Calculated properties

Compound & Case & Functional & off-center displacement of Al (charge state 0) [Å] \\
\hline
B-diniobium pentoxide & Al_Nb & r²SCAN & 0.24 \\